DFT results

Compound, Space group, Case, Functional, Remark, Result, measured
TeP2O6F2, "P-3, trigonal", -, mTASK, doubtful, average electron effective mass 1.73 m_0, -
Pt4CoMn4Fe, "Amm2, orthorhombic", -, PBEsol, -, density of electronic states g(E) within roughly 0.4 eV on either side of the Fermi level 1.080 states/eV per atom; spin polarisation near the Fermi level 27.42 %; largest local magnetic moment (spin contribution) 3.597 Bohr magnetons; energy relative to the composition-weighted average of FeCo5Pt4 and FeMn5Pt4 in their Amm2 forms 29.50 meV/atom, -
Ga7P3Sb4, "Cm, monoclinic", "neutral phosphorus-on-gallium antisite (P_Ga) (site 4 of 7), 42-atom supercell", r2SCAN, -, mean outward NN displacement Δr around the defect 0.029 Å; largest atomic shift in the host crystal 0.182 Å, -
Al5Ag3, "P4mm, tetragonal", -, r2SCAN+rVV10, -, density of electronic states g(E) within roughly 0.4 eV on either side of the Fermi level 0.287 states/eV per atom, -
BiInRh, "F-43m, cubic", -, PBEsol, -, softest optical mode frequency at q = 0 (negative if unstable) 117.1 cm^-1, -
BaGa5, P6/mmm, -, MACE-MPA-0 (machine-learned potential), -, single-crystal elastic constant C44 0.76 GPa; VRH Poisson's ratio 0.431, -
Ge2Bi2Se5, "Cm, monoclinic", "(010)-oriented surface, film thickness 5.7 Å", TM, -, electron affinity χ 3.43 eV, -
InBa2O3F, "P4/nmm, tetragonal", "(100)-oriented surface, film thickness 8.3 Å", optPBE-vdW, -, ionization potential 4.48 eV, -
orthorhombic perovskite TiBaO3, -, "substitutional cadmium on the titanium site (Cd_Ti), 1 of 8 replaced", HSEsol, "doubtful: the moment doesn't fit the electron count, so bands are partly filled on this k-mesh", computed widest band gap in the vicinity of the Fermi level 3.204 eV; computed HOMO-LUMO gap 0.000 eV; total spin magnetic moment of the cell 1.5 Bohr magnetons; largest local magnetic moment (spin contribution) 0.117 Bohr magnetons, "undoped TiBaO3 (tetragonal, P4mm): band gap = 3.26 eV (298 K)"
Al2Co2Ir2MnTi, "P-4m2, tetragonal", "neutral titanium-on-aluminum antisite (Ti_Al) (site 2 of 2), 32-atom supercell", PBEsol, -, density of electronic states g(E) within roughly 0.4 eV on either side of the Fermi level 0.361 states/eV per atom; spin polarisation near the Fermi level 36.56 %; total spin magnetic moment of the cell 20.98 Bohr magnetons; largest local magnetic moment (spin contribution) 3.138 Bohr magnetons, -
Zr3Hf4C2N5, "Cm, monoclinic", "substitutional sulfur on the carbon site (S_C) (next to 3 Hf and 3 Zr), 1 of 6 replaced", r2SCAN, -, density of electronic states g(E) within roughly 0.4 eV on either side of the Fermi level 0.284 states/eV per atom, -
Ni3Pt5Fe2, "P4/mmm, tetragonal", "(101)-oriented surface, film thickness 10.6 Å", r2SCAN, -, average nearest-neighbor distance 2.554 Å; slab thickness between the outermost nuclei 9.953 Å; smallest interatomic separation 2.428 Å, -